DFT results

| crystal | space group | lab value | theory | remark | result |
|---|---|---|---|---|---|
| CuCoO₂ (copper cobalt oxide) | C2/m | - | r²SCAN+U | - | maximum magnetic moment on an individual atom 2.55 Bohr magnetons; energy advantage of parallel spin alignment over the best alternative arrangement -3 meV per magnetic atom |
| Li₄Ni₃F₁₂ (lithium nickel fluoride) | R3̄ | - | r2SCAN | the magnetic order is undecided | maximum magnetic moment on an individual atom 1.73 Bohr magnetons; magnetisation μ_0M 0.25 T; energy advantage of parallel spin alignment over the best alternative arrangement 1 meV per magnetic atom |
| CaMgV₂O₄ (calcium magnesium vanadium oxide) | R3̄m | - | r2SCAN | - | maximum magnetic moment on an individual atom 2.12 Bohr magnetons; magnetisation μ_0M 0.00 T; energy advantage of parallel spin alignment over the best alternative arrangement -229 meV per magnetic atom |
| Sr-Co-Ni compound SrCoNi₄ | Cmmm | - | r2SCAN | - | maximum magnetic moment on an individual atom 2.02 Bohr magnetons; magnetisation μ_0M 0.53 T; abs(P(E_F)) 65 %; energy advantage of parallel spin alignment over the best alternative arrangement 25 meV per magnetic atom |
| CaMn2O4 | Fddd | CaMn2O4 (orthorhombic, Pbcm): ordered moment = 3.6 μB (for Mn, 4.2 K) | r2SCAN | - | maximum magnetic moment on an individual atom 3.18 Bohr magnetons; magnetisation μ_0M 0.00 T; energy advantage of parallel spin alignment over the best alternative arrangement -83 meV per magnetic atom |
| LiFePdF₆ (lithium iron palladium fluoride) | P3̄1c | - | r2SCAN | - | maximum magnetic moment on an individual atom 3.99 Bohr magnetons; magnetisation μ_0M 0.35 T |
| Rb2NiPtCl6 | Fm-3m | - | r²SCAN+rVV10 | - | maximum magnetic moment on an individual atom 1.30 Bohr magnetons; magnetisation μ_0M 0.00 T |
| Mn2GeO6 | P-421m | - | r2SCAN | - | maximum magnetic moment on an individual atom 2.44 Bohr magnetons; magnetisation μ_0M 0.00 T; energy advantage of parallel spin alignment over the best alternative arrangement -44 meV per magnetic atom |
| MAX-phase Cr₂AlC | - | - | PBE | - | maximum magnetic moment on an individual atom 0.58 Bohr magnetons; magnetisation μ_0M 0.00 T; abs(P(E_F)) 0.0 %; energy advantage of parallel spin alignment over the best alternative arrangement -6 meV per magnetic atom |
| Sr2MnAlO5 | Ima2 | - | r²SCAN+U | - | maximum magnetic moment on an individual atom 3.28 Bohr magnetons; magnetisation μ_0M 0.00 T; energy advantage of parallel spin alignment over the best alternative arrangement -8.8 meV per magnetic atom |
| Be₂MnF₆ (beryllium manganese fluoride) | I4̄2m | - | r²SCAN+U | the magnetic order is undecided | maximum magnetic moment on an individual atom 4.11 Bohr magnetons; magnetisation μ_0M 0.00 T; energy advantage of parallel spin alignment over the best alternative arrangement 0.0 meV per magnetic atom |
| Ba₆Mo₃O₁₁ (barium molybdenum oxide) | Immm | - | r²SCAN+U | - | maximum magnetic moment on an individual atom 1.22 Bohr magnetons; magnetisation μ_0M 0.00 T; abs(P(E_F)) 0.0 %; energy advantage of parallel spin alignment over the best alternative arrangement -83 meV per magnetic atom |